Formula, Space group, System, Method, Remark, Isotropic ⁶⁹Ga hyperfine coupling a [MHz], Axial ⁶⁹Ga hyperfine coupling b (A∥ = a + 2b) [MHz]
gallium mononitride (GaN), -, "S–Fe complex (S_N–Fe_Ga), charge 0, spin 2, about Cs symmetry, nucleus: Ga with 4 N at 1.90 to 1.97 Å, 3.27 Å from the atom with the most spin, mean of 2 alike", DD-PBE0 on HSE06 geometries, the isotropic part lacks core polarization, 9.70, 0.73
zinc-blende GaAs, F-43m, "C on As's site next to a vacancy of As, charge -1, spin 1/2, about C1 symmetry, nucleus: Ga with 3 As at 2.50 to 2.61 Å and 1 Ga at 2.84 Å, 3.56 Å from the atom with the most spin", r²SCAN on HSE06 geometries, this charge is never the stable one; the isotropic part lacks core polarization; in a test radical the isotropic part was over 25% off the all-electron value, 284, 10.2